Computed values

Q: What does PBEsol ΔSCF on r²SCAN+rVV10 geometries give for a surface Hf atom (bonded to 5 O, and to Cl of the adsorbate; 1.9 Å below the adsorbate-free surface's top heavy atom) beside reacted HfCl4 (split into Cl3Hf (on Hf and O) and Cl (on Hf)) on bare non-crystalline HfO2 (θ = 0.84 nm⁻²) (remark: its lab check passed, but had no case like this; one small patch, and a learned potential made the glass; its calibration, in a metal, may not carry over; other products may be lower; less sure for a transition metal in a compound)?
A: The core-level Hf 4f7/2 binding energy (from the vacuum level of the adsorbate-free surface, calibrated to one measured line) is 21.27 eV.